Simulation summary

At the r2SCAN level, magnesium cyanamide in R-3m (-1% isotropic strain within the (11-20) plane) shows a hole mass (harmonic mean over directions) of 1.176 m_e, an energy relative to the unstrained cell of 2.082 meV/atom and a mean in-plane stress, positive in tension of -3.104 GPa.
At the r2SCAN+D3(BJ) level, C9H8BrNO in P-1 shows a hole mass (harmonic mean over directions) of 3.262 m_e.
At the r2SCAN+D3(BJ) level, C6H3Cl3 in C2/c (at 2 GPa) shows a hole mass (harmonic mean over directions) of 1.515 m_e.
At the r2SCAN level, Ga3Sc2In2N7 in I4/mmm shows a hole mass (harmonic mean over directions) of 0.479 m_e.
According to rev-vdW-DF2, As2S2Se in R3m (+1% biaxial strain in the (0001) plane, other dimensions held) (remark: doubtful) has a hole mass (harmonic mean over directions) of 0.369 m_e.
At the r2SCAN+rVV10 level, MgCdHg4Se2Te4 in C2 shows a hole mass (harmonic mean over directions) of 0.552 m_e.
According to HSE06, Au2CdGeS3Se in Cm (remark: doubtful: two programs disagree under PBEsol) has a hole mass (harmonic mean over directions) of 0.484 m_e.
At the PBEsol+D3(BJ) level, CaClI in C2/m shows a hole mass (harmonic mean over directions) of 0.865 m_e, a shear modulus (Hill average) of 8.21 GPa, a Young's modulus (Hill average) of 21.86 GPa and a Poisson's ratio (Hill average) of 0.331.